V2WO8 [No. 8] by r2SCAN+U → modulus of rigidity 51 GPa, modulus of elasticity 131 GPa
Y3PbC [No. 221] by r2SCAN → modulus of rigidity 64 GPa, modulus of elasticity 153 GPa